Compound, Space group, System, Theory, Remark, Result
monoclinic HfO2, P2_1/c, "C interstitial, spin magnetic moments of 1 and 0 μB in charge states -1 and -2, respectively, metastable in charge state -1", r2SCAN meta-GGA, one charge is never the lowest (negative U); such energies were too low in their lab check, "vertical transition energy for radiative electron capture, initial charge state -1 0.84 eV; vertical electron photoionization energy of the defect in charge state -2 2.99 eV"
α-quartz SiO2, P3221, "Mg on Si's site, net spin 1 μB at charge -1 and 0 μB at charge -2", HSE06 hybrid DFT, such energies were too low in their lab check, "vertical transition energy for radiative electron capture, initial charge state -1 3.45 eV; vertical electron photoionization energy of the defect in charge state -2 5.63 eV; E_em for hole capture at q = -2 (vertical, if radiative) 2.19 eV; vertical hole photoionization energy of the defect in charge state -1 4.38 eV"